Simulation summary

Calculations on P21/c Hf0.5Zr0.5O2 co-doped with 6.25% Gd and 3.12% Ti on the cation sublattice, charge-compensated by vacancies on 1.56% of O sites (zero stress, one Zr15Hf14Gd2TiO63 special quasirandom structure (SQS)) with r²SCAN (remark: not checked against measurements) yield a smallest of the three pseudocubic lattice parameters of 5.166 Å, a bpc (apc ≤ bpc ≤ cpc) of 5.216 Å and a longest pseudocubic lattice constant of 5.319 Å.

Calculations on charge-compensated Nd-doped tetragonal HfO2 (P42/nmc) with Nd on 6.25% of cation sites and vacancies on 1.56% of O sites (film constrained in plane to the (111) net of the polar phase, biaxially strained by +2%, own lowest-energy orientation, alloy modeled by one Hf30Nd2O63 SQS) with r²SCAN (remark: not checked against measurements; the tetragonal cell is distorted, and is tetragonal only on average) yield a smallest of the three pseudocubic lattice parameters of 5.126 Å, a bpc (apc ≤ bpc ≤ cpc) of 5.167 Å and a longest pseudocubic lattice constant of 5.200 Å.

Calculations on Er-doped m-ZrO2 (P21/c), 18.8 cat% Er, with 4.69% compensating O vacancies (zero stress, one Zr26Er6O61 special quasirandom structure (SQS)) with LDA (remark: not checked against measurements) yield a smallest of the three pseudocubic lattice parameters of 5.151 Å, a bpc (apc ≤ bpc ≤ cpc) of 5.183 Å and a longest pseudocubic lattice constant of 5.279 Å.

With PBEsol, we obtain for tetragonal (P42/nmc) Hf0.5Zr0.5O2 with Pb on 6.25% of the cation sites and compensating vacancies on 3.12% of the O sites (stress-free, one quasi-random Hf15Zr15Pb2O62 cell) (remark: not checked against measurements; the tetragonal cell is distorted, and is tetragonal only on average) a smallest of the three pseudocubic lattice parameters of 5.111 Å, a bpc (apc ≤ bpc ≤ cpc) of 5.119 Å and a longest pseudocubic lattice constant of 5.168 Å.

Calculations on (Sc,Ta)-codoped HfO2 in the non-polar Pbcn phase, with Sc on 6.25% and Ta on 6.25% of cation sites (zero stress, one Hf28Sc2Ta2O64 special quasirandom structure (SQS)) with LDA (remark: not checked against measurements) yield a smallest of the three pseudocubic lattice parameters of 4.864 Å, a bpc (apc ≤ bpc ≤ cpc) of 5.141 Å and a longest pseudocubic lattice constant of 5.643 Å.

Calculations on monoclinic (P21/c) HfO2 with Ca on 6.25% of the cation sites and compensating vacancies on 3.12% of the O sites (stress-free, one quasi-random Hf30Ca2O62 cell) with r²SCAN (remark: not checked against measurements) yield a smallest of the three pseudocubic lattice parameters of 5.139 Å, a bpc (apc ≤ bpc ≤ cpc) of 5.181 Å and a longest pseudocubic lattice constant of 5.317 Å.

With r²SCAN, we obtain for P21/c ZrO2 co-doped with 3.12% Y and 3.12% Ga on the cation sublattice, charge-compensated by vacancies on 1.56% of O sites (zero stress, one Zr30YGaO63 special quasirandom structure (SQS)) (remark: not checked against measurements) a smallest of the three pseudocubic lattice parameters of 5.164 Å, a bpc (apc ≤ bpc ≤ cpc) of 5.215 Å and a longest pseudocubic lattice constant of 5.343 Å.

With HSE06, we obtain for monoclinic (P21/c) ZrO2 with La on 3.12% of the cation sites and F on 1.56% of the anion sites (stress-free, one quasi-random Zr31LaO63F cell) (remark: not checked against measurements) a smallest of the three pseudocubic lattice parameters of 5.179 Å, a bpc (apc ≤ bpc ≤ cpc) of 5.211 Å and a longest pseudocubic lattice constant of 5.346 Å.

Calculations on t-Hf0.5Zr0.5O2 (space group P42/nmc) co-doped with 12.5% Gd and 6.25% Ge on cation sites plus 3.12% compensating V_O per O site (zero stress, one Hf13Zr13Gd4Ge2O62 special quasirandom structure (SQS)) with r2SCAN+rVV10 (remark: not checked against measurements) yield a smallest of the three pseudocubic lattice parameters of 5.097 Å, a bpc (apc ≤ bpc ≤ cpc) of 5.133 Å and a longest pseudocubic lattice constant of 5.155 Å.

With r2SCAN+rVV10, we obtain for Pca2₁ Hf0.5Zr0.5O2 with 6.25% Y on cation sites, compensated by vacancies on 1.56% of O sites (film constrained in plane to the (111) net of the polar phase, biaxially strained by -2%, own lowest-energy orientation, alloy modeled by one Hf15Zr15Y2O63 SQS) (remark: not checked against measurements) a smallest of the three pseudocubic lattice parameters of 5.034 Å, a bpc (apc ≤ bpc ≤ cpc) of 5.062 Å and a longest pseudocubic lattice constant of 5.211 Å.

Calculations on tetragonal (P42/nmc) HfO2 with Mg on 3.12% of the cation sites and compensating vacancies on 1.56% of the O sites (clamped to the polar phase's (001) plane at -1% biaxial strain, in its own lowest orientation, one quasi-random Hf31MgO63 cell) with r2SCAN+rVV10 (remark: not checked against measurements; the tetragonal cell is distorted, and is tetragonal only on average) yield a smallest of the three pseudocubic lattice parameters of 4.965 Å, a bpc (apc ≤ bpc ≤ cpc) of 5.113 Å and a longest pseudocubic lattice constant of 5.171 Å.

With r2SCAN+rVV10, we obtain for monoclinic (P21/c) Hf0.5Zr0.5O2 with Al on 6.25% of the cation sites and compensating vacancies on 1.56% of the O sites (clamped to the polar phase's (111) plane at -2% biaxial strain, in its own lowest orientation, one quasi-random Hf15Zr15Al2O63 cell) (remark: not checked against measurements; the monoclinic phase is strongly distorted) a smallest of the three pseudocubic lattice parameters of 5.024 Å, a bpc (apc ≤ bpc ≤ cpc) of 5.146 Å and a longest pseudocubic lattice constant of 5.316 Å.